DFT results

| compound | system | method | effective coordination number of N | mean bond length of N [Å] |
|---|---|---|---|---|
| wurtzite GaN with Zn on 16.7% of the cation sites and Hf on 16.7% of the cation sites | stress-free, one quasi-random Ga32Zn8Hf8N48 cell | r2SCAN+rVV10 | 3.9 | 1.979 |
| wurtzite GaN with Mg on 25% of the cation sites and Hf on 25% of the cation sites | stress-free, one quasi-random Ga24Mg12Hf12N48 cell | r2SCAN+rVV10 | 3.9 | 2.006 |
| sphalerite-type Al<sub>0.67</sub>Sc<sub>0.33</sub>N with La occupying 12.5% of the cation sublattice | stress-free, one quasi-random Al26Sc16La6N48 cell | r2SCAN+rVV10 | 3.5 | 1.987 |
| planar-constrained hexagonal h-Al<sub>0.67</sub>Sc<sub>0.33</sub>N with 16.7% of the cations replaced by La | clamped to the wurtzite phase's (0001) plane at 0% biaxial strain, one quasi-random Al24Sc16La8N48 cell | r2SCAN+rVV10 | 3.2 | 1.956 |
| rock salt Al0.83Sc0.17N with La on 4.17% of the cation sites | stress-free, one quasi-random Al38Sc8La2N48 cell | r2SCAN+rVV10 | 5.4 | 2.060 |
| wurtzite AlN co-doped with Ca (25% of cation sites) and Zr (25% of cation sites) | stress-free, one quasi-random Al24Ca12Zr12N48 cell | r2SCAN+rVV10 | 3.2 | 1.981 |
| sphalerite-type Al<sub>0.67</sub>Sc<sub>0.33</sub>N with Gd occupying 4.17% of the cation sublattice | stress-free, one quasi-random Al30Sc16Gd2N48 cell | r2SCAN+rVV10 | 3.8 | 1.961 |
| wurtzite AlN with Mg on 16.7% of the cation sites and Hf on 16.7% of the cation sites | (0001) film at -2% biaxial strain, one quasi-random Al32Mg8Hf8N48 cell | r2SCAN+rVV10 | 3.8 | 1.924 |
| wurtzite AlN co-doped with Ga (8.33% of cation sites) and Y (8.33% of cation sites) | stress-free, one quasi-random Al40Ga4Y4N48 cell | r2SCAN+rVV10 | 3.8 | 1.911 |
| wurtzite GaN co-doped with Mg (8.33% of cation sites) and Hf (8.33% of cation sites) | (0001) film at +2% biaxial strain, one quasi-random Ga40Mg4Hf4N48 cell | r2SCAN+rVV10 | 3.9 | 1.983 |
| wurtzite AlN co-doped with Sr (12.5% of cation sites) and Ge (12.5% of cation sites) | stress-free, one quasi-random Al36Sr6Ge6N48 cell | r2SCAN+rVV10 | 3.5 | 1.903 |
| planar-constrained hexagonal h-Al<sub>0.67</sub>Sc<sub>0.33</sub>N with 16.7% of the cations replaced by B | clamped to the wurtzite phase's (0001) plane at +1% biaxial strain, one quasi-random Al24Sc16B8N48 cell | r2SCAN+rVV10 | 2.5 | 1.736 |